Simulation summary

We ran DFT-PBEsol on TiSnSiO6 in P1 (remark: doubtful: the cell and its end members may not have kept one structure) and found that its formation energy referenced to the C2 phases of TiSi2O6 and TiSn2O6 is 71.27 meV per atom.